DFT results

According to PBEsol, tetrataenite (FeNi) has an a of 2.473 Å, a unit-cell parameter c of 3.524 Å, a mass density of 8.824 g/cc, a mean nearest-neighbour distance of 2.473 Å and a shortest interatomic distance of 2.473 Å. Measurements on it find a = 2.533, c = 3.582 Å (tetrataenite, tetraauricupride type, primitive tetragonal cell, Z=1). Measurements on FeNi (tetrataenite, P4/mmm) find a density of 8.275 g/cm³ (calculated from cell).